Computed values

Calculations on an F atom (bonded to C, and to Si of the surface) of intact adsorbed hexafluorobutadiene on bare (0001) β-Si₃N₄ (0.67 nm⁻² coverage) with HSE06 ΔSCF on r2SCAN+rVV10 geometries (remark: its lab check passed, but had no case like this; the surface is metastable, as it has a lower form; at best metastable, as a reacted form is lower; less sure, as electrons probably drifted into a level that the hole pulls down) yield a core-level F 1s binding energy (from the vacuum level of the adsorbate-free surface, calibrated to one measured line) of 695.44 eV.
Calculations on the nitrogen interstitial in ordered Hf₀.₅Zr₀.₅O₂ [#7] (spin-polarized, total moment 0 μB at charge state +3 and 1 μB at charge state +2, not the lowest-energy structure but a metastable one at charge state +3) with DFT-r2SCAN (remark: a lower electronic state was found; the host also self-traps holes; such barriers missed their lab check, and real ones can be far lower) yield a classical capture barrier from the configuration-coordinate curves (hole capture at charge +2) of 0.15 eV and a Marcus capture barrier (hole capture at charge +2) of 0.13 eV.
With harmonic transition-state theory on optB88-vdW//rev-vdW-DF2, we obtain for the reaction Sc(MeCp)3* → Sc(cyclo[C(CH2)CHCHCHCH])(MeCp)2* + H* on Al/Sc-terminated Al3Sc(111) precovered with 2.5 CH3CH(CH2)CH3 per nm² (in-plane cell area 2.03 nm²) (remark: the same calculation in rev-vdW-DF2 missed its lab check on clean surfaces' barriers; the surface itself rearranges; the layer rearranges into a higher form than its reference, and a lower one may exist; may be too fast, as any rise to the separated fragments isn't counted) a log10 of the forward rate constant in s⁻¹ (200 °C) of 0.6, a log10 of the forward rate constant in s⁻¹ (300 °C) of 2.7 and a log10 of the forward rate constant in s⁻¹ (400 °C) of 4.2.
Calculations on a complex of one nitrogen vacancy and 2 hydrogen atoms near the interface of Si₃N₄ on Si(001) (within non-crystalline Si₃N₄, 2.1 Å from interface no. 1) with DFT-HSE06 (remark: one site in one model; a metastable level; this method missed its lab check) yield a transition level above valence band of Si (+1/0) of 0.53 eV.
With TASK, we obtain for V_As defect in the interface region of HfO₂ on GaAs(110) (GaAs side of interface 1 (upper (110) face, against HfO₂), 0.9 Å deep, coordinated by 3 Ga + 1 Hf) (remark: one site in one model; a metastable level in HSE06; the defect moves or rebonds away from this site; includes a wider rearrangement of the stack; not converged with the cell's size; the same calculation in HSE06 missed its lab check) a transition level above valence band of GaAs (-2/-3) of 0.81 eV.
With HSE06 on r2SCAN+rVV10 geometries, we obtain for the tetragonal (P42/nmc) phase of HfO₂ doped with Y on 12.5% of cation sites, with 3.12% of the O sites vacant for charge compensation (Hf₂₈Y₄O₆₂ SQS supercell, one configuration, matched to the polar phase's (001) plane at -2% biaxial strain, own lowest-energy orientation) (remark: not checked against measurements; the tetragonal cell is distorted, and is tetragonal only on average) a computed band gap (counting any defect levels) of 6.0 eV.
With DFT-PBEsol, we obtain for Pd_2 on fully CH₃-terminated Si(111) (one CH₃ on each top Si atom) (lowest-lying isomer found, unreacted with the support) (remark: the same calculation in r2SCAN+rVV10 missed its lab check; may include a change of the surface itself; an atom lies within the surface; the lowest form lies wholly beneath the top layer; a much lower form may have been missed; rests on an intact structure that is metastable against reacting with the surface; a lower structure may have been missed; the heaped form may be barely stable, or a saddle; the flat form isn't level) a binding energy per atom against isolated adatoms (positive if bound) of 0.04 eV and an energy to detach one atom as an isolated adatom of 0.08 eV.
With DFT-HSE06, we obtain for Ge on Al's site next to Hf on Al's site in wurtzite AlN [P63mc] (charge +1, spin 1/2, about C1 symmetry, nucleus: Al with 4 N at 1.88 to 1.90 Å, 5.3 Å from the atom with the most spin) (remark: this charge is never the stable one; the isotropic part lacks core polarization) a principal ²⁷Al hyperfine value (smallest in size) of 16.3 MHz, a principal ²⁷Al hyperfine value (middle in size) of 16.4 MHz and a principal ²⁷Al hyperfine value (largest in size) of 19.2 MHz.
With r2SCAN-D4//ωB97X-D3(BJ), we obtain for the reactant complex of the gas-phase protolysis In(CH3)2(OH) + H2O → In(CH3)(OH)2 + CH4 (singlet) (remark: not checked against measurements) an enthalpy at 298 K relative to the separated reactants of -63.4 kJ/mol.
With r2SCAN on rescaled PBEsol geometries, we obtain for a free-standing 2.38 nm thick (0001) film of Co [P63/mmc] (12 atomic layers, 300 K, current along [1-100]) (remark: not checked against measurements) a ballistic conductance per width of 30.6 G₀/nm, a ballistic conductance per cross-sectional area of 0.988 ×10¹⁵ S/m², a ratio to the bulk's ballistic conductance per area of 0.960, a ratio to the bulk's conductivity (at the same constant relaxation time) of 1.02 and a share of the ballistic conductance in the majority spin channel of 53 %.
With rev-vdW-DF2, we obtain for Ni(tmeda) adsorbed on Ni/Si-terminated NiSi(010) (axes b < a < c) (tmeda: tetramethylethylenediamine) a shortest bond from adsorbate Ni to surface Si of 2.19 Å, a shortest bond from adsorbate Ni to surface Ni of 2.49 Å, a shortest bond from adsorbate N to surface Si of 2.18 Å, a Ni-N bond length within the adsorbate of 2.08 Å, a longest C-N bond length within the adsorbate of 1.50 Å and a C-C bond length within the adsorbate of 1.53 Å.
Calculations on the dissociation of adsorbed CH₃CC into adsorbed CH₂CC and H on the Al/Ru-terminated RuAl(110) surface with RPBE//rev-vdW-DF2 yield an activation barrier from the adsorbed reactant of 0.82 eV.
With DFT-r2SCAN, we obtain for interstitial H near the interface of GeO2 on Ge(001) (0.3 Å into the amorphous GeO2 from interface 2, bonded to 1 O at charge +1, bonded to 1 O at charge -1, Fermi level at the VBM of Ge, against H2 molecules) (remark: one site in one model; the H stays a proton, with its electrons on the stack's own atoms; not checked against measurements) a formation energy (charge 0) of 0.80 eV.
With DFT (LDA), we obtain for Ba-doped SrTiO₃ perovskite (4 Ba replacing Sr per 8 f.u.) (one quasi-random cell, (110) film clamped to the lattice of SrRuO3, space group Ama2, pseudocubic axes a ≤ b, single domain at 0 K and fixed strain) (remark: the same calculation in r2SCAN+rVV10 missed its lab check; functionals disagree over twofold along one direction; functionals give different space groups; for one orientation of the dopants; the cell is polar, so this may be a frozen ferroelectric's response; omits the quantum motion that keeps real SrTiO3 non-polar) a lowest principal static permittivity of 149, a middle principal static permittivity of 182 and a highest principal static permittivity of 288.
Calculations on CH₃CH₂I* → CH₂CH₂I* + H* on Rh(111) precovered with 1.3 hfac nm⁻² (1.57 nm² cell, hfac: hexafluoroacetylacetonate) with harmonic transition-state theory on optB88-vdW//rev-vdW-DF2 (remark: the same calculation in rev-vdW-DF2 missed its lab check on clean surfaces' barriers; further bonds break past the saddle) yield a log10 of the forward rate constant in s⁻¹ (200 °C) of 4.5, a log10 of the forward rate constant in s⁻¹ (300 °C) of 6.0 and a log10 of the forward rate constant in s⁻¹ (400 °C) of 7.0.
With DFT-r2SCAN, we obtain for scandium on the aluminum site in Mo₃Al [#223] (remark: not checked against measurements) a solution energy (against bulk Sc and bulk Al) of 1.86 eV.
Calculations on an O atom (neighbours Zn at 2.04 Å (which has 4 O), In at 2.07 Å (5 O), In at 2.16 Å (6 O), In at 2.52 Å (6 O); 2.38 Å from the defect) at an O vacancy (charge +2; the missing O was bonded to 4 In; nearest metals In at 2.4 Å, In at 2.4 Å, In at 2.5 Å, In at 2.6 Å and Zn at 3.7 Å) in amorphous indium zinc oxide with an atomic In:Zn ratio of 5:1 with DFT-r2SCAN (remark: such values missed their lab check; a learned potential made the glass; the sign means little, as η is near 1) yield a quadrupole coupling C_Q of ¹⁷O of -2.85 MHz and a field-gradient asymmetry η of 0.91.
With DFT-r2SCAN, we obtain for HfSi₂ [#63] (C49 phase (c < a < b setting), (010)[100] shear, remaining stress components relaxed to zero) a strain normal to the plane (at 21% shear strain) of 6.9 % and a strain normal to the plane (at 22.8% shear strain) of 7.9 %.
Calculations on rhenium on the zinc site in ZnO (+3 charge state, spin-1, near-C_3v symmetry) with DFT-HSE06 yield a net spin on all the O atoms of 0.46 electrons, a net spin on all the Re atoms of 1.48 electrons and a net spin on all the Zn atoms of 0.06 electrons.
Calculations on a near-interfacial O_i defect in a heterostructure of HfO₂/SiO₂ on Si₀.₇₅Ge₀.₂₅(001) epitaxially strained to Si (6.6 Å into the Si0.75Ge0.25 from interface 4, the lower (001) face of Si0.75Ge0.25 against SiO2, bonded to 2 Si at charge 0) with DFT-r2SCAN (remark: one site in one model; shallow levels aren't counted) yield a stable charge across the gap of Si0.75Ge0.25 of 0.00 e.
With r2SCAN-D4//ωB97X-D3(BJ), we obtain for the gas-phase reaction Mo(N(CH3)2)4 + Si(OH)(NH2)3 → Mo(OSi(NH2)3)(N(CH3)2)3 + HN(CH3)2 (second reactant: a molecular model of a silanol on nitride; surface modeled: silicon nitride) (remark: not checked against measurements) an activation enthalpy at 298 K (from separated reactants, singlet path) of -16.4 kJ/mol.
With r2SCAN on HSE06 geometries, we obtain for a substitutional iridium atom in diamond (C) (charge 0, spin 1/2, about C3v symmetry, nucleus: C with 4 C at 1.49 to 1.56 Å, 2.69 Å from the atom with the most spin, mean of 3 alike) a net spin on the atom (in its Voronoi cell) of 0.020 electrons.
Calculations on the band of the antisymmetric Si-O stretch of O bonded to two Si (mixed with the Si-O stretch of OH bonded to Si; bend of OH bonded to Si; the lower in wavenumber of 2 such; 2 modes per cell) at the reacting site after the step O-H* + O-Si(nPr)Cl2* → (O)2Si(nPr)Cl* + HCl (earlier: Si(nPr)Cl3 binds at O-H and loses Cl as HCl) on a-SiO₂ (4.1 OH/nm²) (in-plane cell area of 1.5 nm²) with rev-vdW-DF2 (remark: such values missed their lab check in r2SCAN+rVV10; one small patch, and a learned potential made the glass; the product may have lower forms) yield a harmonic wavenumber (intensity-weighted mean) of 921 cm-1.
Calculations on the fluorine–lanthanum complex (F_{O}–La_{Al}) in sapphire (Al₂O₃) (charge -1, atom: F with 2 Al at 1.81 to 2.03 Å, 4 O at 2.17 to 2.29 Å and 1 La at 2.33 Å, part of the defect) with r2SCAN ΔSCF (remark: such values missed their lab check, which had only other elements) yield a core-level F 1s binding-energy shift (relative to F on O's site at charge +1) of -3.92 eV, an initial-state part of the F 1s shift (relative to F on O's site at charge +1) of -3.70 eV and a final-state (screening) part of the F 1s shift (relative to F on O's site at charge +1) of -0.22 eV.